Simulation summary

When C$_{11}$H$_{11}$FO$_{2}$ (P2$_{1}$, #4) is calculated with r2SCAN+rVV10, the theoretical energy gap is 3.76 eV. When stetindite (CeSiO$_{4}$) is calculated with DFT-HSE06, the theoretical energy gap is 3.19 eV. When NaAg$_{3}$ZrTe$_{4}$ (P$\bar{4}$3m, #215) is calculated with DFT-HSE06, the theoretical energy gap is 2.34 eV. We ran DFT-HSE06 on LaBi3Mn8O20 (Pm) and found that its theoretical energy gap is 2.54 eV.